Q: What does RPBE give for ordered Ta₀.₅Nb₀.₅ (P4/nmm, #129) (P4/nmm order with 50% unlike pairs) (remark: doubtful: it includes the strain energy of another functional's geometry)?
A: The total energy with respect to the P4/nmm configuration with 25% unlike-atom pairs is -3.497 meV atom⁻¹.